DFT results

Ni (#225), cadmium impurity atom on the (100) facet, unreconstructed, with the step along [011], on the vicinal (9 -1 1) surface with terraces 11.0 Å wide, one Cd per 7.3 Å of step, with Cd attached to the step as an adatom / r2SCAN+rVV10 on rescaled PBEsol geometries / local magnetic moment on Cd: 0.0 Bohr magnetons
the reaction Mo(N(CH3)2)* → Mo* + N(CH3)2* on Mo(110) precovered with 10.7 O per nm², 1.12 nm² cell / harmonic transition-state theory on optB88-vdW//rev-vdW-DF2 (remark: the same calculation in rev-vdW-DF2 missed its lab check on clean surfaces' barriers; the layer has a lower arrangement that the search missed; the barrier may be too high, as the path starts above the reactants' lowest state; the layer rearranges into a higher form than its reference, and a lower one may exist) / log10 of the backward rate constant in site⁻¹ s⁻¹ at 300 °C and unit coverages: 2.8
bare Cu(111), ordered monolayer of the amine C8H19N (R-NH2 → RNH2*, R = octyl), 3.64 molecules per nm², 1 per cell / rev-vdW-DF2 (remark: this kind of calculation missed its lab check; such changes were mostly too negative) / work function change upon coating: -2.41 eV
monolayer h-BN, etch step ClF3(g) → ClF2 (near the surface, with no covalent bond to it) + F (on 1 B), where the ClF2 is held as an anion (ClF3 breaking its Cl-F bond), 1.35 nm² cell / HSE06-D3(BJ)//r2SCAN+rVV10 (remark: its electronic state is in doubt) / calculated energy gap E_g of the thin slab with its surface states after reaction, before product desorption: 0.62 eV
N-covered Al(110) at a coverage of 8.9 N atoms/nm², starting from the clean surface, 0.90 nm² cell / rev-vdW-DF2//r2SCAN+rVV10 (remark: a rebuilt layer, which a real surface needn't reach; r2SCAN+rVV10 missed its lab check on level shifts) / φ: 3.58 eV / work function change relative to the unmodified surface: -0.68 eV
a free-standing (100) film of 6 cation layers cut from antipolar orthorhombic (Pbca) ZrO2, indexed on a 10.1 × 5.3 × 5.1 Å cell, at +3% biaxial strain, bare / HSE06 on r2SCAN+rVV10 geometries (remark: not checked against measurements; it may have no barrier to the lower form; only metastable; the k-mesh can miss a band edge) / electron affinity E_vac − E_C (bulk E_C, avg. of both faces): 3.46 eV
adsorbate-free (111) surface of CoSi2 with Si/Co/Si as its top three atomic layers, C atom (in C8H21N2Si; bonded to 3 H and C; one of 6 alike) of reacted SiH2(NHtBu)2 (split into C8H21N2Si (on Co and Si) and H (on Co and Si)), coverage 0.91 per nm² / r2SCAN on r2SCAN+rVV10 geometries (remark: other products may be lower) / ground-state QTAIM charge of C: 0.00 e / Bader charge on core-ionised C, counting the hole's positive charge: -1.11 e / Bader electrons gained by the adsorbate upon core-hole creation (overestimates the charge transfer): 0.42 / full span of initial-state C 1s XPS shifts within the set of like atoms (highest − lowest): 0.46 eV
amorphous SiO2 with 4.1 OH/nm², band of the twist of CH2 bonded to C and Si (mixed with the rock of CH3 bonded to C; the lower in wavenumber of 2 such; one mode per cell) at the reacting site after the step O-H* + Si(nPr)(OMe)3 → O-Si(nPr)(OMe)2* + MeOH, 1.5 nm² cell / GGA-PBEsol (remark: not checked against measurements; one small patch, and a learned potential made the glass; the product may have lower forms; rough, from few k-points) / IR intensity per cell summed over both in-plane directions: 6.9 km/mol
gas-phase electron-impact dissociative ionization Cr(CO)3 + e⁻ → CO⁺ + Cr(CO)2 + 2e⁻ / ωB97M-V//ωB97X-D3(BJ) (remark: not checked against measurements; a ground state's spin is unsure; spin-contaminated) / thermochemical threshold at 0 K: 15.37 eV
gaseous ZnEt(OSiH3), name: ethyl(siloxo)zinc / ωB97X-D3(BJ) / Zn–C distance (center to ligand): 1.932 Å / Zn–O interatomic distance: 1.772 Å / bond angle ∠(C–Zn–O): 178 deg
tellurantimony (Sb2Te3), zinc interstitial / r2SCAN+rVV10 / Bader charge on Zn for defect charge state q = +2: 0.55 e
amorphous HfO2 with 6.7 OH/nm², reaction O-H* + ZrCp(NMe2)3 → O-Zr(C5H5)(NMe2)2* + HNMe2 (ZrCp(NMe2)3 = (cyclopentadienyl)tris(dimethylamido)zirconium), 1.19 nm² cell, gas at 10 Pa / transition-state theory on HSE06-D3(BJ)//r2SCAN+rVV10 (remark: r2SCAN+rVV10 missed its lab check on sticking probabilities; an upper limit; includes a rearrangement of the surface; no saddle was found; one patch of a glass that a learned potential made) / log₁₀ of the net reaction rate per surface site (s⁻¹) at 150 °C, side reactions ignored: 4.2 / log₁₀ of the net reaction rate per surface site (s⁻¹) at 250 °C, side reactions ignored: 4.1 / log₁₀ of the net reaction rate per surface site (s⁻¹) at 350 °C, side reactions ignored: 4.1 / log₁₀ of the net reaction rate per surface site (s⁻¹) at 450 °C, side reactions ignored: 4.0
isolated neutral Ne–Te diatomic system, lowest electronic state found, relative to the separate atoms / scalar-relativistic CCSD(T) (remark: not checked against measurements) / interaction energy at a separation of 1.1 Å: 55.60 eV / interaction energy at a separation of 1.2 Å: 35.08 eV / interaction energy at a separation of 1.3 Å: 22.52 eV / interaction energy at a separation of 1.4 Å: 14.74 eV / interaction energy at a separation of 1.5 Å: 9.877 eV / interaction energy at a separation of 1.6 Å: 6.794 eV
C2H5* → CH3* + CH2* on TaN(10-11) (ε phase, N-term.) / harmonic transition-state theory on RPBE//rev-vdW-DF2 / log10 k_f(200 °C) in s⁻¹: 1.1 / log10 k_f(300 °C) in s⁻¹: 3.3 / log10 k_f(400 °C) in s⁻¹: 4.9 / log10 of the backward rate constant in site⁻¹ s⁻¹ at 300 °C and unit coverages: -3.5
bare RuAl(110), surface Al atom (bonded to 6 Ru and 3 Al, and to 2 C and Ru of the adsorbate; 0.1 Å below the adsorbate-free surface's top heavy atom) beside intact adsorbed tricarbonyl(2,3-dimethylbutadiene)ruthenium, coverage 1.00 per nm² / r2SCAN ΔSCF on r2SCAN+rVV10 geometries (remark: its lab check passed, but had no case like this; its calibration, in a metal, may not carry over; at best metastable, as a reacted form is lower) / Al 2p3/2 core-level binding energy relative to E_F (calibrated against one experimental peak): 72.38 eV
gaseous Au(N2), name: (dinitrogen)gold / binary-encounter-Bethe (BEB) theory on Hartree-Fock orbitals with an ωB97M-V threshold (remark: not checked against measurements; Hartree-Fock's electronic state may differ from DFT's) / electron-impact ionization rate constant (Maxwellian EEDF, T_e = 2 eV): 2.9e-16 m³/s / electron-impact ionization rate constant (Maxwellian EEDF, T_e = 3 eV): 2.1e-15 m³/s / electron-impact ionization rate constant (Maxwellian EEDF, T_e = 5 eV): 1.2e-14 m³/s / electron-impact ionization rate constant (Maxwellian EEDF, T_e = 10 eV): 6.1e-14 m³/s
Na single atom on pristine 1H-phase MoTe2 monolayer, free-standing / HSE06+rVV10 on r2SCAN+rVV10 geometries (remark: not checked against measurements) / penetration barrier through the sheet from the landing site: 3.26 eV
amorphous silicon oxycarbide with 9% C and no H (modelled as Si42C10O64), reaction Si-C + HF → Si-F + H-C of one molecule with one Si-C bond, at one 1.89 Å bond picked as typical, with the attacked Si bonded to 2 O and 2 C, and the leaving C to 4 Si at angles of 84°, 103° and 112° to the bond / PBE0-D3(BJ) on r2SCAN+rVV10 geometries (remark: barely checked against measurements; the glass is a bond-switching model; probably about 0.2 eV too low, to judge by coupled cluster on molecules) / transition-state energy relative to the gas-phase molecule and pristine glass: 2.31 eV / reaction barrier measured from the molecule's most stable state beside the bond: 2.04 eV
an isolated pair of neutral He and Sb atoms, lowest electronic state found, relative to the separate atoms / scalar-relativistic r2SCAN (remark: not checked against measurements) / interaction energy at a separation of 0.35 Å: 615.6 eV / interaction energy at a separation of 0.4 Å: 437.4 eV / interaction energy at a separation of 0.45 Å: 320.3 eV / interaction energy at a separation of 0.5 Å: 241.3 eV / interaction energy at a separation of 0.6 Å: 145.7 eV / interaction energy at a separation of 0.7 Å: 91.74 eV
S-doped GaN (P63mc, 1.39% of N sites substituted, 6.1×10²⁰ cm⁻³), periodic array of neutral dopants, at the undoped r2SCAN lattice, no spin-orbit coupling / TASK on r2SCAN geometries (remark: the same calculation in HSE06 missed its lab check) / cc component of the optical mass tensor for undoped host bands rigidly filled to the same electron density: 0.333 m_e / optical mass tensor component normal to c for undoped host bands rigidly filled to the same electron density: 0.379 m_e
freestanding (0001)-oriented α-Al2O3 (corundum structure, R-3c) film 8 cation layers thick, indexed on a 4.8 × 4.8 × 13.0 Å cell, with 1 NH3 taken up on each face per 20 Å² cell / r2SCAN on r2SCAN+rVV10 geometries (remark: not checked against measurements) / surface formation energy (mean of both faces, relative to the crystal and free NH3 at 0 K): 0.9 J/m2 / E − E(bulk R-3c corundum + free NH3) at 0 K: 139.0 meV per cation / ΔE_ads per NH3 vs. the bare slab (exothermic if negative): -1.227 eV
RhCl(PF3)* → RhCl* + PF3* on Rh(111) precovered with 6.0 Cl atoms/nm², 1.01 nm² cell / rev-vdW-DF2 (remark: this method puts whole depositions too far uphill; the layer rearranges into a higher form than its reference, and a lower one may exist; an adsorbed state may be short-lived) / energy change of the surface reaction, each species adsorbed on its own: -0.25 eV
ZnInGaO4 (zinc indium gallium oxide) (#160), ordered model / GGA-PBEsol / cell parameter a: 3.317 Å / c-axis lattice parameter: 25.791 Å
BPSG (Si28B6P4O75 model, Si:B:P = 14:3:2), reaction Si-O + NH3 → Si-NH2 + H-O of one molecule with one Si-O bond, at one 1.61 Å bond picked as typical, with the attacked Si bonded to 4 O, and the leaving O to 2 Si at an angle of 150° to the bond / PBE0-D3(BJ) on r2SCAN+rVV10 geometries (remark: not checked against measurements; the glass is a bond-switching model; other bonds change too) / insertion energy of the intact molecule from the gas phase to a site beside the bond in the empty glass: -0.38 eV